First-principles data

| Crystal | Symmetry | Functional | Remark | SnC–HfC mixing energy (P63mc endmembers as reference) [meV per atom] |
|---|---|---|---|---|
| hexagonal Hf5SnC6 | P-62m | DFT (PBEsol) | doubtful: the cell and its end members may not have kept one structure | 109.7 |
| trigonal HfSn5C6 | P31m | SCAN | doubtful: it includes the strain energy of another functional's geometry | 85.58 |